Calculated properties

DFT-LDA gives an anatase cell of 8 TiO2 units with scandium replacing 2 of the titanium atoms and 2 H in the interstices (lowest arrangement found, stress-free, space group P-1, the ideal anatase cell's axes a ≤ b, single domain at 0 K and fixed strain) (remark: the same calculation in r2SCAN+rVV10 missed its lab check) a permittivity between fields of ±1 MV/cm (along a) of 39.3, a polarization induced by 1 MV/cm (along a) of 3.39 μC/cm² and an energy density stored at 1 MV/cm (along a) of 1.68 J/cm³.
DFT (PBEsol) predicts that rutile TiO2 with 1 Sn for Ti in 8 formula units ((101) film clamped to the lattice of RuO2, space group P1, the ideal rutile cell's axes, single domain at 0 K and fixed strain) (remark: the same calculation in r2SCAN+rVV10 missed its lab check; functionals disagree on whether it's polar; for one orientation of the dopants; seems to include a switch that may be irreversible; the cell is polar, so this may be a frozen ferroelectric's response; undoped rutile TiO2 comes out much too soft) has a permittivity between fields of ±1 MV/cm (normal to the film) of 252, a polarization induced by 1 MV/cm (normal to the film, in the stiffer sense) of 14.06 μC/cm² and an energy density stored at 1 MV/cm (normal to the film, in the stiffer sense) of 5.99 J/cm³.
DFT (PBEsol) gives Al-doped rutile TiO2 with 2 Al replacing Ti and 1 O vacancy per 8 formula units (lowest arrangement found, (100) film at +1% biaxial strain, space group P1, the ideal rutile cell's axes, single domain at 0 K and fixed strain) (remark: the same calculation in r2SCAN+rVV10 missed its lab check; undoped rutile TiO2 comes out much too soft) a permittivity between fields of ±1 MV/cm (normal to the film) of 28.7, a polarization induced by 1 MV/cm (normal to the film, in the stiffer sense) of 2.41 μC/cm² and an energy density stored at 1 MV/cm (normal to the film, in the stiffer sense) of 1.19 J/cm³.
r2SCAN+rVV10 with PBEsol's Born charges and ε∞ gives (La, Al) co-doped Ruddlesden-Popper Sr2TiO4 (1 La on Sr sites and 1 Al on Ti sites per 4 formula units) (lowest arrangement found, stress-free, space group Pmm2, the ideal Ruddlesden-Popper cell's axes a ≤ b, single domain at 0 K and fixed strain) (remark: this method missed its lab check) a permittivity between fields of ±1 MV/cm (along b) of 43.8, a polarization induced by 1 MV/cm (along b) of 3.79 μC/cm² and an energy density stored at 1 MV/cm (along b) of 1.88 J/cm³.
DFT (PBEsol) predicts that TiO2 (anatase, 8 f.u.) with 4 of the Ti sites occupied by Al and 2 of the O sites vacant (lowest arrangement found, stress-free, space group P1, the ideal anatase cell's axes a ≤ b, single domain at 0 K and fixed strain) (remark: the same calculation in r2SCAN+rVV10 missed its lab check; the anatase cell is probably only metastable; the anatase cell is partly reconstructed) has a permittivity between fields of ±1 MV/cm (along b) of 17.9, a polarization induced by 1 MV/cm (along b, in the stiffer sense) of 1.48 μC/cm², an energy density stored at 1 MV/cm (along b, in the stiffer sense) of 0.74 J/cm³, a polarization induced by 1 MV/cm (along b, in the softer sense) of 1.51 μC/cm² and an energy density stored at 1 MV/cm (along b, in the softer sense) of 0.75 J/cm³.
DFT (PBEsol) gives rutile-type TiO2 ((101) film clamped to the lattice of RuO2, space group P21/c, the ideal rutile cell's axes, single domain at 0 K and fixed strain) (remark: the same calculation in r2SCAN+rVV10 missed its lab check; undoped rutile TiO2 comes out much too soft) a permittivity between fields of ±1 MV/cm (normal to the film) of 323, a polarization induced by 1 MV/cm (normal to the film) of 28.47 μC/cm² and an energy density stored at 1 MV/cm (normal to the film) of 10.81 J/cm³.
r2SCAN+rVV10 with PBEsol's Born charges and ε∞ gives a rutile TiO2/ZrO2 (001) superlattice (2 and 1 cation planes in turn, stress-free, space group C2/c, the ideal rutile cell's axes a ≤ b, single domain at 0 K and fixed strain) (remark: this method missed its lab check; the rutile cell can't hold a distortion that may lower it; its symmetry isn't settled; undoped rutile TiO2 comes out much too soft) a permittivity between fields of ±1 MV/cm (normal to the layers) of 106, a polarization induced by 1 MV/cm (normal to the layers) of 9.29 μC/cm² and an energy density stored at 1 MV/cm (normal to the layers) of 4.69 J/cm³.
DFT (PBEsol) gives SrZrO3 crystallized in a perovskite lattice (stress-free, space group Pnma, pseudocubic axes a ≤ b ≤ c, single domain at 0 K and fixed strain) (remark: not checked against measurements) a permittivity between fields of ±1 MV/cm (along a) of 39.4, a polarization induced by 1 MV/cm (along a) of 3.40 μC/cm² and an energy density stored at 1 MV/cm (along a) of 1.69 J/cm³.
r2SCAN+rVV10 with PBEsol's Born charges and ε∞ gives Si-doped rutile TiO2 (1 Si replacing Ti in 8 formula units) ((110) film clamped to the lattice of MoO2, space group Cm, the ideal rutile cell's axes a ≤ b, single domain at 0 K and fixed strain) (remark: this method missed its lab check; for one orientation of the dopants; the cell is polar, so this may be a frozen ferroelectric's response; undoped rutile TiO2 comes out much too soft) a permittivity between fields of ±1 MV/cm (normal to the film) of 66.6, a polarization induced by 1 MV/cm (normal to the film) of 5.81 μC/cm² and an energy density stored at 1 MV/cm (normal to the film) of 2.87 J/cm³.
DFT-LDA gives a SrTiO3-based perovskite alloy with 4 La on the Sr sublattice and 4 Al on the Ti sublattice per 8 formula units (one quasi-random cell, stress-free, space group Cc, pseudocubic axes a ≤ b ≤ c, single domain at 0 K and fixed strain) (remark: the same calculation in r2SCAN+rVV10 missed its lab check; omits the quantum motion that keeps real SrTiO3 non-polar) a permittivity between fields of ±1 MV/cm (along a) of 40.9, a polarization induced by 1 MV/cm (along a, in the stiffer sense) of 3.53 μC/cm², an energy density stored at 1 MV/cm (along a, in the stiffer sense) of 1.76 J/cm³, a polarization induced by 1 MV/cm (along a, in the softer sense) of 3.54 μC/cm² and an energy density stored at 1 MV/cm (along a, in the softer sense) of 1.77 J/cm³.
DFT-LDA predicts that a (001) superlattice of anatase TiO2 and GeO2 (1 and 1 cation planes in turn, stress-free, space group I-4m2, the ideal anatase cell's axes a ≤ b, single domain at 0 K and fixed strain) (remark: the same calculation in r2SCAN+rVV10 missed its lab check) has a permittivity between fields of ±1 MV/cm (normal to the layers) of 12.7, a polarization induced by 1 MV/cm (normal to the layers) of 1.04 μC/cm² and an energy density stored at 1 MV/cm (normal to the layers) of 0.52 J/cm³.
DFT-LDA predicts that rutile-type TiO2 ((110) film at +2% biaxial strain, space group Ima2, the ideal rutile cell's axes a ≤ b, single domain at 0 K and fixed strain) (remark: the same calculation in r2SCAN+rVV10 missed its lab check; functionals disagree on how polar it is; the cell is polar, so this may be a frozen ferroelectric's response; undoped rutile TiO2 comes out much too soft) has a permittivity between fields of ±1 MV/cm (normal to the film) of 110, a polarization induced by 1 MV/cm (normal to the film) of 9.62 μC/cm² and an energy density stored at 1 MV/cm (normal to the film) of 4.70 J/cm³.
DFT (PBEsol) gives rock-salt MgO with 2 Be for Mg in 16 formula units (one quasi-random cell, (001) film at +1% biaxial strain, space group P1, pseudocubic axes a ≤ b, single domain at 0 K and fixed strain) (remark: not checked against measurements; r2SCAN+rVV10 misses the rise in permittivity seen in real (Be,Mg)O films) a permittivity between fields of ±1 MV/cm (normal to the film) of 9.38, a polarization induced by 1 MV/cm (normal to the film) of 0.74 μC/cm² and an energy density stored at 1 MV/cm (normal to the film) of 0.37 J/cm³.
DFT (PBEsol) predicts that a perovskite cell of 4 SrTiO3 units with 1 of its titanium atoms replaced by hafnium ((110) film at +2% biaxial strain, space group P1, pseudocubic axes a ≤ b, single domain at 0 K and fixed strain) (remark: the same calculation in r2SCAN+rVV10 missed its lab check; for one orientation of the dopants; seems to include a switch that may be irreversible; the cell is polar, so this may be a frozen ferroelectric's response; omits the quantum motion that keeps real SrTiO3 non-polar) has a permittivity between fields of ±1 MV/cm (normal to the film) of 147, a polarization induced by 1 MV/cm (normal to the film, in the stiffer sense) of 6.72 μC/cm² and an energy density stored at 1 MV/cm (normal to the film, in the stiffer sense) of 3.39 J/cm³.
DFT-LDA gives (Sb, N) co-doped rutile TiO2 with 2 Sb replacing Ti and 2 N replacing O in 8 formula units (lowest arrangement found, stress-free, space group Imm2, the ideal rutile cell's axes a ≤ b, single domain at 0 K and fixed strain) (remark: the same calculation in r2SCAN+rVV10 missed its lab check; functionals disagree on whether it's polar; the cell is polar, so this may be a frozen ferroelectric's response; undoped rutile TiO2 comes out much too soft) a permittivity between fields of ±1 MV/cm (along b) of 134, a polarization induced by 1 MV/cm (along b) of 11.82 μC/cm² and an energy density stored at 1 MV/cm (along b) of 5.03 J/cm³.
DFT (PBEsol) predicts that anatase TiO2 with 2 O replaced by N and 1 O vacancy per 8 f.u. (lowest arrangement found, stress-free, space group C2/m, the ideal anatase cell's axes a ≤ b, single domain at 0 K and fixed strain) (remark: the same calculation in r2SCAN+rVV10 missed its lab check) has a permittivity between fields of ±1 MV/cm (along b) of 77.0, a polarization induced by 1 MV/cm (along b) of 6.73 μC/cm² and an energy density stored at 1 MV/cm (along b) of 3.21 J/cm³.
r2SCAN+rVV10 with PBEsol's Born charges and ε∞ predicts that rutile TiO2 with 1 Mg for Ti and 2 interstitial H in 8 formula units (lowest arrangement found, stress-free, space group Cm, the ideal rutile cell's axes a ≤ b, single domain at 0 K and fixed strain) (remark: this method missed its lab check; undoped rutile TiO2 comes out much too soft) has a permittivity between fields of ±1 MV/cm (along c) of 88.8, a polarization induced by 1 MV/cm (along c) of 7.77 μC/cm² and an energy density stored at 1 MV/cm (along c) of 3.85 J/cm³.
DFT (PBEsol) gives a rutile TiO2/HfO2 (001) superlattice (7 and 1 cation planes in turn, stress-free, space group Pmna, the ideal rutile cell's axes a ≤ b, single domain at 0 K and fixed strain) (remark: the same calculation in r2SCAN+rVV10 missed its lab check; undoped rutile TiO2 comes out much too soft) a permittivity between fields of ±1 MV/cm (normal to the layers) of 249, a polarization induced by 1 MV/cm (normal to the layers) of 21.97 μC/cm² and an energy density stored at 1 MV/cm (normal to the layers) of 9.63 J/cm³.
DFT (PBEsol) gives SrTiO3 perovskite with 2 In on Ti sites and 1 oxygen vacancy per 4 f.u. (lowest arrangement found, stress-free, space group Cm, pseudocubic axes a ≤ b ≤ c, single domain at 0 K and fixed strain) (remark: the same calculation in r2SCAN+rVV10 missed its lab check; omits the quantum motion that keeps real SrTiO3 non-polar) a permittivity between fields of ±1 MV/cm (along a) of 40.0, a polarization induced by 1 MV/cm (along a) of 3.45 μC/cm² and an energy density stored at 1 MV/cm (along a) of 1.65 J/cm³.
r2SCAN+rVV10 with PBEsol's Born charges and ε∞ predicts that anatase TiO2 with 1 Ga for Ti and 1 Ta for Ti in 16 formula units (lowest arrangement found, stress-free, space group Pmm2, the ideal anatase cell's axes a ≤ b, single domain at 0 K and fixed strain) (remark: this method missed its lab check) has a permittivity between fields of ±1 MV/cm (along a) of 52.7, a polarization induced by 1 MV/cm (along a) of 4.58 μC/cm² and an energy density stored at 1 MV/cm (along a) of 2.28 J/cm³.
DFT (PBEsol) predicts that perovskite SrTiO3 ((111) film at 0% biaxial strain, space group Cc, pseudocubic axes a ≤ b ≤ c, single domain at 0 K and fixed strain) (remark: the same calculation in r2SCAN+rVV10 missed its lab check; functionals disagree on whether it's polar; seems to include a switch that may be irreversible; the cell is polar, so this may be a frozen ferroelectric's response; its symmetry isn't settled; omits the quantum motion that keeps real SrTiO3 non-polar) has a permittivity between fields of ±1 MV/cm (normal to the film) of 340, a polarization induced by 1 MV/cm (normal to the film, in the stiffer sense) of 9.18 μC/cm² and an energy density stored at 1 MV/cm (normal to the film, in the stiffer sense) of 4.04 J/cm³.
DFT-LDA gives a (100) superlattice of rutile TiO2 and GeO2 (5 and 1 cation planes in turn, stress-free, space group P2/m, the ideal rutile cell's axes, single domain at 0 K and fixed strain) (remark: the same calculation in r2SCAN+rVV10 missed its lab check; undoped rutile TiO2 comes out much too soft) a permittivity between fields of ±1 MV/cm (normal to the layers) of 61.9, a polarization induced by 1 MV/cm (normal to the layers) of 5.40 μC/cm² and an energy density stored at 1 MV/cm (normal to the layers) of 2.69 J/cm³.
DFT-LDA predicts that anatase-type TiO2 with Te occupying 1 of the Ti sites in 8 formula units (stress-free, space group P-42m, the ideal anatase cell's axes a ≤ b, single domain at 0 K and fixed strain) (remark: the same calculation in r2SCAN+rVV10 missed its lab check; functionals disagree on whether it's polar; the gap is narrow, which makes responses unsure) has a permittivity between fields of ±1 MV/cm (along a) of 91.9, a polarization induced by 1 MV/cm (along a) of 8.05 μC/cm² and an energy density stored at 1 MV/cm (along a) of 3.92 J/cm³.
r2SCAN+rVV10 with PBEsol's Born charges and ε∞ predicts that Ge-doped rutile TiO2 (6 Ge replacing Ti in 8 formula units) (one quasi-random cell, stress-free, space group Imm2, the ideal rutile cell's axes a ≤ b, single domain at 0 K and fixed strain) (remark: this method missed its lab check; undoped rutile TiO2 comes out much too soft) has a permittivity between fields of ±1 MV/cm (along b) of 41.9, a polarization induced by 1 MV/cm (along b) of 3.62 μC/cm² and an energy density stored at 1 MV/cm (along b) of 1.77 J/cm³.
r2SCAN+rVV10 with PBEsol's Born charges and ε∞ gives anatase TiO2 with 1 Pb for Ti and 1 O vacancy in 16 formula units (lowest arrangement found, stress-free, space group Pm, the ideal anatase cell's axes a ≤ b, single domain at 0 K and fixed strain) (remark: this method missed its lab check; the cell is polar, so this may be a frozen ferroelectric's response) a permittivity between fields of ±1 MV/cm (along b) of 68.8, a polarization induced by 1 MV/cm (along b) of 6.00 μC/cm² and an energy density stored at 1 MV/cm (along b) of 2.69 J/cm³.
r2SCAN+rVV10 with PBEsol's Born charges and ε∞ gives a rutile TiO2/SnO2 (001) superlattice (3 and 3 cation planes in turn, stress-free, space group Amm2, the ideal rutile cell's axes a ≤ b, single domain at 0 K and fixed strain) (remark: this method missed its lab check; the cell is polar, so this may be a frozen ferroelectric's response; undoped rutile TiO2 comes out much too soft) a permittivity between fields of ±1 MV/cm (normal to the layers) of 24.7, a polarization induced by 1 MV/cm (normal to the layers) of 2.10 μC/cm² and an energy density stored at 1 MV/cm (normal to the layers) of 1.05 J/cm³.
DFT-LDA predicts that a rocksalt-structured MgO/BeO superlattice with (001) interfaces (1 and 1 cation planes in turn, stress-free, space group P21, pseudocubic axes a ≤ b, single domain at 0 K and fixed strain) (remark: not checked against measurements; the rock-salt cell is probably only metastable; r2SCAN+rVV10 misses the rise in permittivity seen in real (Be,Mg)O films) has a permittivity between fields of ±1 MV/cm (normal to the layers) of 7.57, a polarization induced by 1 MV/cm (normal to the layers) of 0.58 μC/cm² and an energy density stored at 1 MV/cm (normal to the layers) of 0.29 J/cm³.
DFT (PBEsol) gives Ga-doped rutile TiO2 with 2 Ga replacing Ti and 1 O vacancy per 8 formula units (lowest arrangement found, (101) film clamped to the lattice of MoO2, space group P1, the ideal rutile cell's axes, single domain at 0 K and fixed strain) (remark: the same calculation in r2SCAN+rVV10 missed its lab check; for one orientation of the dopants; undoped rutile TiO2 comes out much too soft) a permittivity between fields of ±1 MV/cm (normal to the film) of 49.9, a polarization induced by 1 MV/cm (normal to the film, in the stiffer sense) of 4.18 μC/cm² and an energy density stored at 1 MV/cm (normal to the film, in the stiffer sense) of 2.07 J/cm³.
DFT-LDA gives a BaTiO3-based perovskite alloy with 1 Ga on the Ti sublattice and 1 F on the O sublattice per 8 formula units (lowest arrangement found, stress-free, space group Cm, pseudocubic axes a ≤ b ≤ c, single domain at 0 K and fixed strain) (remark: the same calculation in r2SCAN+rVV10 missed its lab check; seems to include a switch that may be irreversible; the cell is polar, so this may be a frozen ferroelectric's response) a permittivity between fields of ±1 MV/cm (along b) of 157, a polarization induced by 1 MV/cm (along b, in the stiffer sense) of 9.90 μC/cm², an energy density stored at 1 MV/cm (along b, in the stiffer sense) of 3.64 J/cm³, a polarization induced by 1 MV/cm (along b, in the softer sense) of 17.71 μC/cm² and an energy density stored at 1 MV/cm (along b, in the softer sense) of 3.76 J/cm³.
DFT-LDA predicts that a perovskite SrTiO3/BaTiO3 (110) superlattice (2 and 2 cation planes in turn, stress-free, space group Pc, pseudocubic axes a ≤ b, single domain at 0 K and fixed strain) (remark: the same calculation in r2SCAN+rVV10 missed its lab check; seems to include a switch that may be irreversible; the cell is polar, so this may be a frozen ferroelectric's response; omits the quantum motion that keeps real SrTiO3 non-polar) has a permittivity between fields of ±1 MV/cm (normal to the layers) of 302, a polarization induced by 1 MV/cm (normal to the layers) of 26.61 μC/cm² and an energy density stored at 1 MV/cm (normal to the layers) of 5.10 J/cm³.
DFT (PBEsol) predicts that SrHfO3 perovskite with 1 Mg on Hf sites and 1 oxygen vacancy per 8 f.u. (lowest arrangement found, stress-free, space group P1, pseudocubic axes a ≤ b ≤ c, single domain at 0 K and fixed strain) (remark: not checked against measurements) has a permittivity between fields of ±1 MV/cm (along b) of 29.4, a polarization induced by 1 MV/cm (along b, in the stiffer sense) of 2.51 μC/cm², an energy density stored at 1 MV/cm (along b, in the stiffer sense) of 1.25 J/cm³, a polarization induced by 1 MV/cm (along b, in the softer sense) of 2.52 μC/cm² and an energy density stored at 1 MV/cm (along b, in the softer sense) of 1.26 J/cm³.
r2SCAN+rVV10 with PBEsol's Born charges and ε∞ gives an anatase cell of 8 TiO2 units with lanthanum replacing 2 of the titanium atoms and 2 Li in the interstices (lowest arrangement found, stress-free, space group P-1, the ideal anatase cell's axes a ≤ b, single domain at 0 K and fixed strain) (remark: this method missed its lab check; the anatase cell is partly reconstructed) a permittivity between fields of ±1 MV/cm (along a) of 60.5, a polarization induced by 1 MV/cm (along a) of 5.27 μC/cm² and an energy density stored at 1 MV/cm (along a) of 2.70 J/cm³.